With DFT-r2SCAN, we obtain for AlHf₄N₄ in I4/m, tetragonal (on the lattice of ScHf4N4) a mean distance to the nearest neighbour of 2.251 Å.

With DFT-r2SCAN, we obtain for Ti₃Nb₂Zn in Cmmm, orthorhombic (on the lattice of Ti3Mo2Zn) a mean distance to the nearest neighbour of 2.682 Å and a mean distance from the Nb site to its 14 nearest neighbours of 2.911 Å.